Computed values

[r2SCAN on HSE06 geometries] rutile tin dioxide [P42/mnm, #136], palladium-for-tin substitution, charge +1, spin 1/2, about C2v symmetry, nucleus: Sn with 6 O at 2.06 to 2.13 Å, 4.84 Å from the atom with the most spin (remark: the isotropic part lacks core polarization): isotropic ¹¹⁹Sn hyperfine coupling a = 5.54 MHz, axial ¹¹⁹Sn hyperfine coupling b (A∥ = a + 2b) = 0.14 MHz